Calculations on AlN (wurtzite), B content 8.33% of cation sites ((0001) film, +3% biaxial strain, one Al44B4N48 SQS) with DFT (LDA) (remark: the same calculation in r2SCAN+rVV10 missed its lab check) yield a high-frequency relative permittivity ε∞ perpendicular to c of 4.63 and an optical dielectric constant along the c-axis of 4.77.

Calculations on Al0.67Sc0.33N (wurtzite), Ga content 25% of cation sites (zero pressure, one Al20Sc16Ga12N48 SQS) with r2SCAN+rVV10 (remark: this method missed its lab check) yield a high-frequency relative permittivity ε∞ perpendicular to c of 5.25 and an optical dielectric constant along the c-axis of 5.47.

Calculations on wurtzite AlN with Li on 16.7% of the cation sites and P on 16.7% of the cation sites (stress-free, one quasi-random Al32Li8P8N48 cell) with DFT-HSE06 (remark: the same calculation in r2SCAN+rVV10 missed its lab check) yield a high-frequency relative permittivity ε∞ perpendicular to c of 4.31 and an optical dielectric constant along the c-axis of 4.48.

Calculations on wurtzite Ga0.75Sc0.25N with charge-compensating vacancies on 2.08% of cation sites and 2.08% of N sites (zero pressure, one Ga35Sc12N47 SQS) with DFT-PBEsol (remark: the same calculation in r2SCAN+rVV10 missed its lab check) yield a high-frequency relative permittivity ε∞ perpendicular to c of 6.20 and an optical dielectric constant along the c-axis of 6.38.

Calculations on wurtzite-type AlN containing Si at 6.25% of cation sites and charge-balancing cation vacancies at 2.08% of cation sites (zero pressure, one Al44Si3N48 SQS) with DFT-HSE06 (remark: the same calculation in r2SCAN+rVV10 missed its lab check) yield a high-frequency relative permittivity ε∞ perpendicular to c of 4.14 and an optical dielectric constant along the c-axis of 4.31.

With DFT-PBEsol, we obtain for wurtzite Al0.67Sc0.33N with B on 8.33% of the cation sites ((0001) film at -1% biaxial strain, one quasi-random Al28Sc16B4N48 cell) (remark: the same calculation in r2SCAN+rVV10 missed its lab check) a high-frequency relative permittivity ε∞ perpendicular to c of 5.57 and an optical dielectric constant along the c-axis of 5.86.

With DFT-PBEsol, we obtain for Ga0.75Sc0.25N (wurtzite), B content 2.08% of cation sites (zero pressure, one Ga35Sc12BN48 SQS) (remark: the same calculation in r2SCAN+rVV10 missed its lab check) a high-frequency relative permittivity ε∞ perpendicular to c of 6.18 and an optical dielectric constant along the c-axis of 6.39.

Calculations on GaN (wurtzite), Mg content 8.33% and Ti content 8.33% of cation sites ((0001) film, +2% biaxial strain, one Ga40Mg4Ti4N48 SQS) with DFT (LDA) (remark: the same calculation in r2SCAN+rVV10 missed its lab check) yield a high-frequency relative permittivity ε∞ perpendicular to c of 6.12 and an optical dielectric constant along the c-axis of 6.31.

With DFT-PBEsol, we obtain for AlN (wurtzite), Lu content 33.3% of cation sites ((0001) film, +3% biaxial strain, one Al32Lu16N48 SQS) (remark: the same calculation in r2SCAN+rVV10 missed its lab check) a high-frequency relative permittivity ε∞ perpendicular to c of 5.53 and an optical dielectric constant along the c-axis of 5.84.

With DFT (LDA), we obtain for wurtzite Al0.75Sc0.25N with B on 2.08% of the cation sites (stress-free, one quasi-random Al35Sc12BN48 cell) (remark: the same calculation in r2SCAN+rVV10 missed its lab check) a high-frequency relative permittivity ε∞ perpendicular to c of 5.18 and an optical dielectric constant along the c-axis of 5.45.

Calculations on GaN (wurtzite), Sc content 8.33% of cation sites ((0001) film, -3% biaxial strain, one Ga44Sc4N48 SQS) with DFT-r2SCAN (remark: the same calculation in r2SCAN+rVV10 missed its lab check) yield a high-frequency relative permittivity ε∞ perpendicular to c of 5.31 and an optical dielectric constant along the c-axis of 5.68.

Calculations on GaN (wurtzite), Mg content 6.25% and Mo content 2.08% of cation sites (zero pressure, one Ga44Mg3MoN48 SQS) with DFT-PBEsol (remark: the same calculation in r2SCAN+rVV10 missed its lab check) yield a high-frequency relative permittivity ε∞ perpendicular to c of 6.09 and an optical dielectric constant along the c-axis of 6.36.

Calculations on AlN (wurtzite), Ga content 16.7% and La content 16.7% of cation sites (zero pressure, one Al32Ga8La8N48 SQS) with DFT-r2SCAN (remark: the same calculation in r2SCAN+rVV10 missed its lab check) yield a high-frequency relative permittivity ε∞ perpendicular to c of 5.35 and an optical dielectric constant along the c-axis of 5.41.

With DFT-r2SCAN, we obtain for AlN (wurtzite), Dy content 16.7% of cation sites (zero pressure, one Al40Dy8N48 SQS) (remark: the same calculation in r2SCAN+rVV10 missed its lab check) a high-frequency relative permittivity ε∞ perpendicular to c of 4.74 and an optical dielectric constant along the c-axis of 4.88.

Calculations on GaN (wurtzite), Ca content 33.3% and Nb content 16.7% of cation sites (zero pressure, one Ga24Ca16Nb8N48 SQS) with DFT (LDA) (remark: the same calculation in r2SCAN+rVV10 missed its lab check) yield a high-frequency relative permittivity ε∞ perpendicular to c of 6.74 and an optical dielectric constant along the c-axis of 6.93.

Calculations on GaN (wurtzite), Sr content 12.5% and Hf content 12.5% of cation sites (zero pressure, one Ga36Sr6Hf6N48 SQS) with DFT-HSE06 (remark: the same calculation in r2SCAN+rVV10 missed its lab check) yield a high-frequency relative permittivity ε∞ perpendicular to c of 5.46 and an optical dielectric constant along the c-axis of 5.57.

With DFT-HSE06, we obtain for wurtzite AlN with Mg on 4.17% of the cation sites and Sn on 4.17% of the cation sites (stress-free, one quasi-random Al44Mg2Sn2N48 cell) (remark: the same calculation in r2SCAN+rVV10 missed its lab check) a high-frequency relative permittivity ε∞ perpendicular to c of 4.22 and an optical dielectric constant along the c-axis of 4.41.

With DFT-PBEsol, we obtain for wurtzite AlN with 4.17% Si on the cation sublattice and 4.17% C on the anion sublattice (zero pressure, one Al46Si2C2N46 SQS) (remark: the same calculation in r2SCAN+rVV10 missed its lab check) a high-frequency relative permittivity ε∞ perpendicular to c of 4.65 and an optical dielectric constant along the c-axis of 4.88.

With DFT-PBEsol, we obtain for AlN (wurtzite), Ca content 16.7% and Hf content 16.7% of cation sites ((0001) film, 0% biaxial strain, one Al32Ca8Hf8N48 SQS) (remark: the same calculation in r2SCAN+rVV10 missed its lab check) a high-frequency relative permittivity ε∞ perpendicular to c of 5.42 and an optical dielectric constant along the c-axis of 5.64.

Calculations on ZnO (wurtzite), Li content 4.17% and Ga content 4.17% of cation sites (zero pressure, one Zn44Li2Ga2O48 SQS) with DFT-PBEsol (remark: the same calculation in r2SCAN+rVV10 missed its lab check) yield a high-frequency relative permittivity ε∞ perpendicular to c of 5.04 and an optical dielectric constant along the c-axis of 5.09.

Calculations on Al0.83Sc0.17N (wurtzite), In content 8.33% of cation sites (zero pressure, one Al36Sc8In4N48 SQS) with DFT-r2SCAN (remark: the same calculation in r2SCAN+rVV10 missed its lab check) yield a high-frequency relative permittivity ε∞ perpendicular to c of 4.76 and an optical dielectric constant along the c-axis of 4.99.

Calculations on GaN (wurtzite), Yb content 4.17% of cation sites (zero pressure, one Ga46Yb2N48 SQS) with DFT-r2SCAN (remark: the same calculation in r2SCAN+rVV10 missed its lab check) yield a high-frequency relative permittivity ε∞ perpendicular to c of 5.45 and an optical dielectric constant along the c-axis of 5.60.

With DFT-HSE06, we obtain for GaN (wurtzite), Zn content 12.5% and W content 4.17% of cation sites (zero pressure, one Ga40Zn6W2N48 SQS) (remark: the same calculation in r2SCAN+rVV10 missed its lab check) a high-frequency relative permittivity ε∞ perpendicular to c of 5.38 and an optical dielectric constant along the c-axis of 5.60.

Calculations on wurtzite GaN with Sr on 8.33% of the cation sites and Si on 8.33% of the cation sites (stress-free, one quasi-random Ga40Sr4Si4N48 cell) with DFT-PBEsol (remark: the same calculation in r2SCAN+rVV10 missed its lab check) yield a high-frequency relative permittivity ε∞ perpendicular to c of 6.03 and an optical dielectric constant along the c-axis of 6.23.